When the reaction Y(acnac)* + Hacnac(g) → Y(acnac)2* + H* (on O) (acnac = 4-iminopent-2-en-2-olate) at a top Y atom (originally bonded to 5 O) on clean Y2O3(111), bixbyite (D5_3) structure (1.94 nm² cell) is calculated with rev-vdW-DF2//r2SCAN+rVV10 (remark: not checked against measurements; a state may be metastable), the reaction energy of the ligand's uptake is -1.97 eV.
We ran ωB97M-V//r2SCAN+rVV10 on the reaction Hf* + CO(g) → Hf(CO)* at a top Hf atom (originally bonded to 6 F; already out on the surface, 6.3 Å from its lattice site) on fluorinated monoclinic HfO2(-111), with 18.3 F per nm² (in a rebuilt form of the surface, 1.31 nm² cell) (remark: not checked against measurements; a state may be metastable; the surface has many rebuilt forms, and lower ones may exist; the surface is metastable, as it has a lower form) and found that its reaction energy of the ligand's uptake is -0.57 eV.
We ran RPBE//r2SCAN+rVV10 on the reaction Al* + F* + C2H6(g) → Al(C2H5)* + HF(g) at a top Al atom (originally bonded to 3 N and 3 F) on AlN(0001) with 0.75 ML F (relative to top-layer Al) (1.33 nm² cell) (remark: not checked against measurements; the polar slab has an unscreened field) and found that its reaction energy of the ligand's uptake is 2.21 eV.
When the reaction Cu* + Cl* + HNMe2(g) → Cu(NMe2)* + HCl(g) at a top Cu atom (originally bonded to 4 Cl) on CuCl2(001) (1.67 nm² cell) is calculated with r2SCAN+rVV10 (remark: not checked against measurements; a lower magnetic state may exist), the reaction energy of the ligand's uptake is 0.82 eV.
We ran r2SCAN+rVV10 on the reaction Co* + NMe3(g) → Co(NMe3)* at the added Co atom (originally bonded to 4 Cl) on (10-14) CoCl2 with one additional CoCl2 unit (1.49 nm² cell) (remark: not checked against measurements) and found that its reaction energy of the ligand's uptake is -2.15 eV.
We ran RPBE//r2SCAN+rVV10 on the reaction Hf* + PMe3(g) → Hf(PMe3)* at a top Hf atom (originally bonded to 6 F) on non-crystalline HfOF2 (1.39 nm² cell) (remark: not checked against measurements; one site of one small amorphous model) and found that its reaction energy of the ligand's uptake is -0.39 eV.
When the reaction Al* + F* + Hacac(g) → Al(acac)* + HF(g) at a top Al atom (originally bonded to 6 F) on α-AlF3(01-12) at its sixfold site (1.92 nm² cell) is calculated with HSE06-D3(BJ)//r2SCAN+rVV10 (remark: not checked against measurements), the reaction energy of the ligand's uptake is -1.23 eV.
When the reaction ZnBr* + F* + HBr(g) → ZnBr2* + HF(g) at the added Zn atom (originally bonded to 5 F) on (110) ZnF2 with one additional ZnF2 unit (1.65 nm² cell) is calculated with rev-vdW-DF2//r2SCAN+rVV10 (remark: not checked against measurements), the reaction energy of the ligand's uptake is -0.45 eV.